Relaxed structures from a DFT study of these cases:
- a Si dangling bond (backed by three C) with Sb in place of the Si near the interface of nitrided SiO2 on the polar faces of 4H-SiC
- a Si dangling bond (backed by three C) near the interface of nitrided SiO2 on the polar faces of 4H-SiC

They can include metastable forms and reference structures, such as a clean host or a free molecule. Learned potentials proposed many of the starting structures, and made any amorphous part.

A periodic cell (C83H2N13O62SbSi121, charge +2), relaxed in HSE06:
282
Lattice="11.0972 0 0 -0.4268 11.089 0 -0.4669 -0.38 26.8402" pbc="T T T"
C 7.992 0.699 0.56
C 2.033 2.059 0.729
C 3.291 7.29 0.699
C 0.208 7.943 0.689
C 10.133 2.938 0.817
C 6.34 6.516 0.761
N 5.011 1.376 0.95
C 1.218 5.057 0.883
N 8.377 8.786 0.911
N 5.41 9.566 0.892
N 10.548 10.969 0.921
N 7.099 3.607 0.996
N 4.198 4.283 0.997
N 9.251 5.823 1.033
N 2.455 10.248 0.964
Si 9.733 1.133 1.318
Si 5.03 7.854 1.293
Si 1.995 8.549 1.339
Si 10.05 9.286 1.304
Si 7.107 10.008 1.265
Si 1.582 0.323 1.369
Si 6.687 1.9 1.362
Si 3.763 2.587 1.374
Si 0.769 3.329 1.435
Si 8.78 4.134 1.444
Si 5.846 4.777 1.447
Si 2.95 5.516 1.435
Si 8.05 7.076 1.413
Si 4.143 10.758 1.376
Si -0.157 6.248 1.477
C 9.688 1.132 3.227
C 4.997 7.773 3.213
C 1.996 8.496 3.241
C 10.13 9.238 3.223
C 7.133 10.029 3.2
C 1.583 0.378 3.264
C 6.715 1.856 3.258
C 3.718 2.591 3.275
C 0.751 3.333 3.306
C 8.836 4.087 3.315
C 5.86 4.828 3.318
C 2.887 5.564 3.308
C -0.116 6.287 3.332
C 7.982 7.057 3.293
C 4.146 10.733 3.267
Si 8.843 10.486 3.845
Si 6.281 0.14 3.88
Si 3.291 0.869 3.894
Si 0.305 1.604 3.886
Si 8.412 2.352 3.891
Si 5.431 3.088 3.9
Si 2.459 3.829 3.915
Si 10.553 4.559 3.923
Si 7.561 5.328 3.923
Si 4.588 6.063 3.906
Si 1.595 6.786 3.909
Si 9.694 7.538 3.905
Si 6.702 8.299 3.86
Si 3.713 9.005 3.865
Si 0.727 9.738 3.874
C 6.28 0.139 5.79
C 3.295 0.874 5.795
C 0.306 1.607 5.785
C 8.417 2.35 5.791
C 5.437 3.093 5.796
C 2.453 3.835 5.805
C 10.554 4.568 5.809
C 7.562 5.325 5.811
C 4.585 6.064 5.801
C 1.593 6.791 5.805
C 9.692 7.537 5.799
C 6.699 8.283 5.778
C 3.715 9.005 5.781
C 0.732 9.736 5.779
C 8.841 10.48 5.76
Si 1.587 0.371 6.39
Si 9.695 1.11 6.383
Si 6.712 1.861 6.406
Si 3.732 2.6 6.404
Si 0.742 3.335 6.4
Si 8.839 4.084 6.394
Si 5.857 4.823 6.41
Si 2.881 5.564 6.405
Si -0.123 6.303 6.397
Si 7.983 7.05 6.404
Si 4.998 7.785 6.404
Si 2.013 8.513 6.412
Si 10.123 9.259 6.399
Si 7.134 10 6.392
Si 4.145 10.73 6.402
C 1.59 0.367 8.278
C 9.697 1.106 8.274
C 6.711 1.866 8.31
C 3.739 2.605 8.291
C 0.743 3.339 8.292
C 8.833 4.089 8.278
C 5.852 4.822 8.311
C 2.884 5.564 8.297
C -0.126 6.311 8.286
C 7.986 7.046 8.315
C 4.996 7.78 8.314
C 2.01 8.513 8.325
C 10.126 9.263 8.305
C 7.132 9.999 8.305
C 4.143 10.73 8.312
Si -0.108 -0.102 8.921
Si 7.994 0.637 8.909
Si 5.001 1.371 8.928
Si 2.041 2.08 8.876
Si 10.101 2.841 8.851
Si 7.137 3.597 8.923
Si 4.148 4.326 8.937
Si 1.17 5.096 8.877
Si 9.278 5.802 8.905
Si 6.275 6.544 8.918
Si 3.29 7.28 8.936
Si 0.296 8.023 8.937
Si 8.422 8.776 8.911
Si 5.422 9.502 8.92
Si 2.433 10.24 8.943
C 2.052 2.069 10.744
C 10.094 2.839 10.706
C 1.173 5.112 10.744
C -0.102 -0.094 10.834
C 7.999 0.652 10.832
C 4.999 1.37 10.831
C 7.146 3.607 10.826
C 9.289 5.793 10.828
C 6.278 6.546 10.84
C 8.42 8.782 10.828
C 5.419 9.491 10.85
C 4.152 4.331 10.854
C 3.275 7.271 10.876
C 0.28 8.019 10.854
C 2.428 10.232 10.863
Si 0.742 3.337 11.132
Si 9.73 1.154 11.423
Si 6.699 1.889 11.429
Si 8.876 4.056 11.426
Si 8.005 7.039 11.353
Si 4.988 7.758 11.421
Si 7.131 10.013 11.374
Si 1.596 0.401 11.493
Si 3.707 2.603 11.454
Si 5.864 4.816 11.47
Si 2.846 5.53 11.485
Si -0.103 6.278 11.478
Si 1.977 8.507 11.478
Si 10.13 9.288 11.46
Si 4.135 10.739 11.452
C 0.743 3.335 12.858
C 9.756 1.196 13.325
C 6.688 1.92 13.3
C 8.115 6.957 13.251
C 7.151 10.163 13.317
C 4.14 10.72 13.347
C 3.693 2.618 13.367
C 8.926 4.032 13.352
C 5.907 4.841 13.392
C 2.815 5.489 13.422
C -0.101 6.245 13.439
C 4.839 7.687 13.449
C 1.94 8.491 13.363
C 10.106 9.317 13.374
C 1.594 0.421 13.488
Si 6.228 0.239 13.946
Si 0.379 1.853 13.888
Si 8.421 2.355 13.924
Si 2.212 3.729 13.881
Si -0.355 4.378 13.902
Si 7.678 5.261 13.919
Si 3.608 9.029 13.94
Si 8.87 10.613 13.946
Si 3.33 0.903 14.006
Si 5.417 3.136 14
Si 9.75 7.574 13.954
Sb 6.735 8.274 14.007
Si 4.511 5.895 14.077
Si 1.578 6.731 14.092
Si 0.707 9.755 14.067
C 0.747 3.299 15.18
O 7.921 5.481 15.521
O 3.644 0.972 15.622
O 8.396 2.191 15.558
N 9.417 7.808 15.646
O 3.445 8.971 15.556
O 8.543 10.744 15.565
N 6.3 0.421 15.68
O 4.536 5.66 15.706
N 5.376 3.107 15.754
N 0.696 9.419 15.798
N 1.627 6.801 15.858
Si 7.922 0.768 16.202
Si 5.047 1.475 16.307
H 0.735 3.265 16.267
Si 2.094 8.446 16.305
Si 8.97 6.321 16.433
O 10.351 5.461 16.635
Si 10.438 8.795 16.698
Si 5.01 4.486 16.764
Si 0.598 6.256 17.175
O 6.124 5.185 17.708
O 8.205 6.773 17.741
O -0.014 7.678 17.681
O 7.898 0.861 17.77
O 3.921 3.919 17.848
O 2.548 8.441 17.819
O 9.748 9.705 17.824
O 4.898 1.516 17.911
Si 6.87 6.349 18.549
O 1.129 5.659 18.594
O 5.959 7.679 18.69
O 0.273 0.649 18.814
Si 3.985 2.575 18.777
O 2.503 1.978 18.948
Si 10.003 10.479 19.229
Si 7.604 0.376 19.285
O 6.011 10.334 19.303
Si 2.446 8.857 19.369
O 2.062 10.422 19.383
Si 1.706 0.74 19.574
Si 5.522 8.838 19.747
O 8.985 -0.258 19.774
O 7.443 5.806 19.937
Si 0.668 6.364 20.037
O 3.932 8.759 19.97
O 7.4 1.725 20.131
O 10.133 6.195 20.113
O 1.402 7.831 20.068
O 4.609 2.777 20.233
O -0.384 9.826 20.562
O 8.917 3.872 20.848
Si 8.805 5.497 20.765
O 6.204 8.461 21.146
O 1.397 0.879 21.165
Si 7.907 2.697 21.34
O 1.188 5.659 21.396
Si 5.123 2.606 21.759
Si 0.201 10.69 21.837
O 6.538 3.383 21.886
O 5.444 1.071 22.179
O 8.572 6.102 22.229
O 7.607 10.41 22.156
O 8.63 1.826 22.495
Si 6.609 9.201 22.51
O 10.517 0.058 22.776
O 3.986 3.117 22.762
O 1.26 9.93 22.796
Si 8.961 0.323 23.005
Si 1.294 5.773 23.005
O 5.33 9.811 23.271
O 7.346 8.144 23.431
O 1.836 4.362 23.534
Si 7.733 6.594 23.499
O 2.343 6.911 23.455
Si 5.286 0.233 23.555
O 6.401 5.697 23.688
O -0.092 6.111 23.75
O 3.726 0.212 23.883
Si 3.186 3.661 24.043
Si 2.033 10.36 24.162
O 8.611 0.008 24.569
O 4.584 7.315 24.693
O 6.138 0.865 24.801
O 4.194 4.682 24.785
Si 5.291 5.862 24.837
O 8.643 6.535 24.812
Si 2.989 7.522 24.794
O 2.552 9.051 24.927
O 1.512 0.136 25.135
O 2.649 2.541 25.079
Si 10.128 6.047 25.106
O -0.047 2.166 25.23
O 8.279 2.359 25.368
Si 7.603 0.863 25.519
O 9.98 4.471 25.492
Si 1.43 1.656 25.686
Si 9.739 2.911 25.835
O 2.542 6.716 26.14
O -0.293 7.136 26.142
O 6.108 5.869 26.226
H 0.79 4.683 26.634
